DFT results

[PET-OMAD-S (machine-learned potential)] CdHg2Zn2S5 (space group R3m): lowest optical phonon at the zone centre (negative if imaginary) = 20.38 cm⁻¹